Crystal & Symmetry & Functional & Result \\
\hline
La$_5$AlTe$_4$ & I4/m & r²SCAN+rVV10 & electric field gradient V$_{zz}$ at Al 0.81 ×10²¹ V/m²; asymmetry parameter of the electric field gradient at Al 0.00; magnitude of e²qQ/h at the Al site 2.89 MHz; frequency of the uppermost Al NQR line 0.867 MHz; electric field gradient V$_{zz}$ at Te 3.54 ×10²¹ V/m²; asymmetry parameter of the electric field gradient at Te 0.42 \\
Ga$_2$SnBi$_2$ & P4/mbm & r²SCAN+rVV10 & electric field gradient V$_{zz}$ at Bi 26.5 ×10²¹ V/m²; asymmetry parameter of the electric field gradient at Bi 0.75; magnitude of e²qQ/h at the Bi site 270 MHz; frequency of the uppermost Bi NQR line 42.9 MHz \\
Ti2ICl5 & Amm2 & r²SCAN+U+rVV10 & electric field gradient V$_{zz}$ at Ti -9.43 ×10²¹ V/m²; asymmetry parameter of the electric field gradient at Ti 0.12; magnitude of e²qQ/h at the Ti site 56.3 MHz; frequency of the uppermost Ti NQR line 12.1 MHz; electric field gradient V$_{zz}$ at I -25.2 ×10²¹ V/m²; asymmetry parameter of the electric field gradient at I 0.78 \\
YZrAl$_2$ & Pmmm & r2SCAN & electric field gradient V$_{zz}$ at Al -2.29 ×10²¹ V/m²; asymmetry parameter of the electric field gradient at Al 0.14; magnitude of e²qQ/h at the Al site 8.12 MHz; frequency of the uppermost Al NQR line 2.43 MHz \\
Y$_4$AlSb & F$\bar{4}$3m & r2SCAN & electric field gradient V$_{zz}$ at Al 2.42 ×10²¹ V/m²; asymmetry parameter of the electric field gradient at Al 0.00; magnitude of e²qQ/h at the Al site 8.60 MHz; frequency of the uppermost Al NQR line 2.58 MHz; electric field gradient V$_{zz}$ at Sb -13.8 ×10²¹ V/m²; asymmetry parameter of the electric field gradient at Sb 0.00 \\
Ba$_2$YAlS$_5$ & Cmc2$_1$ & r²SCAN+rVV10 & electric field gradient V$_{zz}$ at Y 2.03 ×10²¹ V/m²; asymmetry parameter of the electric field gradient at Y 0.06; electric field gradient V$_{zz}$ at Al -1.82 ×10²¹ V/m²; asymmetry parameter of the electric field gradient at Al 0.52; magnitude of e²qQ/h at the Al site 6.44 MHz; frequency of the uppermost Al NQR line 1.84 MHz \\
CoVSe$_4$ & Cm & r²SCAN+rVV10 & electric field gradient V$_{zz}$ at Co 1.07 ×10²¹ V/m²; asymmetry parameter of the electric field gradient at Co 0.54; magnitude of e²qQ/h at the Co site 10.9 MHz; frequency of the uppermost Co NQR line 2.26 MHz; electric field gradient V$_{zz}$ at V -4.57 ×10²¹ V/m²; asymmetry parameter of the electric field gradient at V 0.73 \\
La$_2$RhAu$_3$Zn$_4$ & P$\bar{4}$m2 & r2SCAN & electric field gradient V$_{zz}$ at La -1.45 ×10²¹ V/m²; asymmetry parameter of the electric field gradient at La 0.70; magnitude of e²qQ/h at the La site 7.22 MHz; frequency of the uppermost La NQR line 1.47 MHz; electric field gradient V$_{zz}$ at Rh 3.16 ×10²¹ V/m²; asymmetry parameter of the electric field gradient at Rh 0.00 \\